Formula  Case  Method  Remark  Result
Si(100)-(2×1), with one F on each dimer atom  etch step (*Si)SiF3 + H2O(g) → *SiH + SiF3(OH)(g) (H2O breaking the last Si-Si back bond; once the site has reacted with 2 F2), 1.18 nm² cell  RPBE//r2SCAN+rVV10  r2SCAN+rVV10 missed its lab check on barriers; a higher saddle may lie on the way; the saddle covers only a later part of the step  activation energy from the adsorbed state 0.32 eV; TS energy relative to isolated reactants 0.44 eV; overall barrier height (greatest energy of any state above any preceding one, desorption steps included) 0.44 eV
methylated amorphous SiO2 with 2.8 Si-CH3/nm² and 1.4 OH/nm² (model of SiOCH)  reaction CF3COOH → C2HO2F3(CH3)* (in which the surface's Si-C bond parts, with what it took from the surface in brackets), A = 1.45 nm² per cell  ωB97M-V//r2SCAN+rVV10  r2SCAN+rVV10 missed its lab check on barriers; one patch of a glass that a learned potential made; the slab may have a lower form  activation barrier from the adsorbed state 2.82 eV; E_TS relative to the separated reactants 2.03 eV